First-principles data

Formula; System; Functional; Remark; ΔE_ads (negative means binding) [eV]
RuO4 on partially silylated alpha-cristobalite SiO2(101) with 2.4 OSiMe3 and 2.4 OH per nm²; molecularly adsorbed at 0.61 per nm²; CCSD(T)-corrected RPA+rSE//r2SCAN+rVV10; "not checked against measurements; one of several forms of this termination; at best metastable, as a reacted form is lower in r2SCAN+rVV10"; -0.60